First-principles data

r2SCAN gives the O-doped asymmetric (8 -9 1 5)/(4 -3 -1 -15) grain boundary (86°) in hcp Ru (lowest arrangement found, 7.72 solute atoms per nm²) (remark: the solute changed the boundary's structure; a lower structure may exist) a shortest O-Ru distance of 1.97 Å, a mean Bader charge of the O solute atoms of -0.96 e and a mean Voronoi volume of the O solute atoms of 12.0 Å³.